- Cd4SSe3 [Pmm2], neutral Cd vacancy (next to 2 S and 2 Se), 32-atom cell: DFT-PBEsol theoretical widest gap near the Fermi level 0.774 eV, theoretical gap between filled and empty levels 0.000 eV
- Y$_3$Sc$_2$InN$_6$ (100) [C2/m, no. 12], d$_{slab}$ = 15.0 Å: DFT-r2SCAN mean distance to the nearest neighbour 2.218 Å, distance between the film's outermost nuclei 13.37 Å, shortest distance between two atoms 2.090 Å
- SbPS [P1, no. 1]: MACE-MPA-0+D3(BJ) (machine-learned potential) (remark: doubtful: it relaxed to a cell whose proportions differ from the given one's by over 8%) volume 24.1 Å³ per atom
- Sc$_2$TiVO$_6$ [R3, no. 146], hafnium on the scandium site (site 2 of 2), Hf doping level: 25%: LDA+U (remark: not the ground state; doubtful) net spin moment of the cell 5 μB, largest spin moment on one atom 2.052 μB
- NbIrPb [F$\bar{4}$3m, no. 216]: DFT (LDA) theoretical band gap 0.68 eV
- Ca$_5$P$_8$ [C2/m, no. 12], lanthanum on the calcium site (site 1 of 3), 1/10 substitution: DFT-HSE06 theoretical widest gap near the Fermi level 1.649 eV, theoretical gap between filled and empty levels 0.000 eV
- SrGeV$_2$O$_8$ (100) [C2/m, no. 12], d$_{slab}$ = 4.2 Å: HSEsol electron affinity 5.20 eV
- CuBSSe [Cc]: DFT-HSE06 theoretical band gap 2.37 eV
- HfZr3Si8 [Cm]: DFT-PBEsol density of states within about 0.4 eV of the Fermi level 0.274 states/eV per atom, shear modulus (Hill average) 102.4 GPa, Young's modulus (Hill average) 245.7 GPa, highest zone-centre vibration of the computed cell 445.0 cm⁻¹, energy of mixing from HfSi2 and ZrSi2 in the Cmcm structure -0.289 meV/atom, Poisson's ratio (Hill average) 0.200
- NbPt$_2$ [Immm, no. 71], sodium on the niobium site, 1/9 substitution: DFT-r2SCAN lattice constant a 2.818 Å, lattice constant b 3.948 Å, lattice constant c 8.543 Å, mean distance from the doped site to its 12 nearest neighbours 2.823 Å, change in volume per atom 0.147 %
- CdF$_2$ (110) [P4$_2$/mnm, no. 136], d$_{slab}$ = 7.2 Å: SevenNet-0 (machine-learned potential) surface energy 0.34 J/m²
- Ti2PtGe2 [P4/mbm]: r²SCAN+SOC formation energy -0.69 eV per atom
- MgAlNO [Pca21], Cu substituting for Mg, 1 in 8: vdW-DF-cx+U theoretical gap between filled and empty levels 0.877 eV
- Co$_2$WSi$_2$ (100) [I4/mmm, no. 139], d$_{slab}$ = 5.3 Å: DFT-HSE06 theoretical band gap 0.00 eV
- LiSn$_3$BiTe$_5$, film, in (11$\bar{2}$0) orientation,, thickness t ≈ 9 Å (ordered-cell indices), Pb substitution at the outermost Sn sites: DFT-r2SCAN electron affinity 3.80 eV
- In$_2$Se [C2/m, no. 12], thallium on the indium site (next to 4 In and 2 Se), 1/16 substitution: DFT-PBEsol density of states within about 0.4 eV of the Fermi level 0.197 states/eV per atom
- Sc$_2$TeS [P6$_3$/mmc, no. 194]: DFT-PBEsol volume 20.2 Å³ per atom
- Ca3As2P [P-62m]: vdW-DF-cx density of states within about 0.4 eV of the Fermi level 0.089 states/eV per atom
- minium (Pb$_3$O$_4$), boron on the oxygen site (site 1 of 2), 1/16 substitution: DFT-r2SCAN (remark: doubtful) largest spin moment on one atom 0.347 μB
- RhNi (100) [I4$_1$/amd, no. 141], d$_{slab}$ = 9.0 Å: DFT-r2SCAN (remark: doubtful: it includes the strain energy of another functional's geometry) surface energy 2.60 J/m²
- Y$_2$ZnIn [Fm$\bar{3}$m, no. 225], neutral hydrogen interstitial, 32-atom simulation cell, with respect to the elemental phases: DFT-PBEsol formation energy -0.21 eV
- Cs$_2$NaTiBr$_6$ (110) [Fm$\bar{3}$m, no. 225], d$_{slab}$ = 7.7 Å: DFT-HSE06 theoretical band gap 2.71 eV
- RhPd$_5$ (100) [Cmmm, no. 65], d$_{slab}$ = 7.7 Å: r²SCAN+D3(BJ)-ATM (remark: doubtful) density of states within about 0.2 eV of the Fermi level 1.976 states/eV per atom
- YCu$_3$Al$_2$ [P6/mmm, no. 191], neutral antisite yttrium on the aluminum sublattice, 54-atom simulation cell, with respect to the elemental phases: r²SCAN+SOC (remark: doubtful: it includes the strain energy of another functional's geometry) formation energy 1.95 eV
- Pd$_2$Ni$_3$GeSi$_3$ [Amm2, no. 38]: WC density of states within about 0.4 eV of the Fermi level 0.358 states/eV per atom
- InSiTe$_3$, 2D sheet: DFT (LDA) ionization potential 5.45 eV
- Ga$_2$AlPAs$_2$ [C2, no. 5], neutral gallium self-interstitial, 48-atom simulation cell, with respect to the elemental phases: DFT-HSE06 (remark: doubtful: it includes the strain energy of another functional's geometry) formation energy 3.79 eV
- BaMnP (100) [P4/nmm, no. 129], d$_{slab}$ = 3.8 Å: DFT-HSE06 (remark: doubtful: it includes the strain energy of another functional's geometry) surface energy 0.68 J/m²
- FePt2Ni6 [C2/m]: AM05 net magnetic moment 0.78 μB per atom
- Sr2Au3CuGa4 [C222], Sn substituting for Ga (site 1 of 3), 1 in 12: DFT-PBEsol density of states within about 0.4 eV of the Fermi level 0.428 states/eV per atom
- K2MnI5 [I4mm], (100) surface, 8.3 Å film: r²SCAN+rVV10 theoretical band gap 0.60 eV
- V7W6 [R-3m], (10-11) surface, 8.4 Å film: DFT-r2SCAN density of states within about 0.2 eV of the Fermi level 1.074 states/eV per atom